First-principles data

compound	system	method	remark	result
a parallel bilayer of MgCl2 on HfS2 in AbC AbC stacking	sites lettered from the bottom, anions in capitals, strained to a common lattice	HSE06 on r2SCAN+rVV10 geometries	not checked against measurements	theoretical band gap 2.07 eV
bilayer of BiTeI (Te-Bi-I from the bottom) in AbC BaC stacking	sites lettered from the bottom, anions in capitals	optB86b-vdW	not checked against measurements	theoretical band gap 1.21 eV
non-polar orthorhombic (Pbcn) Hf0.5Zr0.5O2 with N on 1.56% of the anion sites and F on 1.56% of the anion sites	stress-free, one quasi-random Hf16Zr16O62NF cell	r2SCAN+rVV10	not checked against measurements	theoretical band gap (counting any defect levels) 4.46 eV
tetragonal (P42/nmc) ZrO2 with Ho on 18.8% of the cation sites and compensating vacancies on 4.69% of the O sites	stress-free, one quasi-random Zr26Ho6O61 cell	HSE06	not checked against measurements; the tetragonal cell is distorted, and is tetragonal only on average; nearer to cubic than to tetragonal; 4f levels left out	theoretical band gap (counting any defect levels) 5.43 eV
perovskite-phase SrZrO3 with 1 gallium substituted for zirconium and 1 hydrogen interstitial for every 8 formula units	lowest arrangement found, stress-free, space group P1	HSE06 on r2SCAN+rVV10 geometries	not checked against measurements	theoretical band gap 5.31 eV
AlN, layered hexagonal, buckling suppressed by constraint, cation-site dopants Zn (16.7%) and Si (16.7%)	clamped to the wurtzite phase's (0001) plane at -2% biaxial strain, one quasi-random Al32Zn8Si8N48 cell	PBEsol	the same calculation in HSE06 missed its lab check	theoretical band gap (counting any defect levels) 2.15 eV
monoclinic (P21/c) Hf0.5Zr0.5O2 with Al on 6.25% of the cation sites and compensating vacancies on 1.56% of the O sites	clamped to the polar phase's (001) plane at +1% biaxial strain, in its own lowest orientation, one quasi-random Hf15Zr15Al2O63 cell	HSE06 on r2SCAN+rVV10 geometries	not checked against measurements	theoretical band gap (counting any defect levels) 5.42 eV
strontium-substituted HfO2 in the ferroelectric o-phase (Pca21) with a cation doping level of 6.25%, a compensating vacancy concentration of 3.12% of O sites and sequential dopant filling of adjacent (001) cation layers	stress-free, Hf30Sr2O62 cell, uniform polarization reversal with oxygen crossing the cation planes, through Pbcm	HSE06 on r2SCAN+rVV10 geometries	-	theoretical band gap (at the transition state) 4.86 eV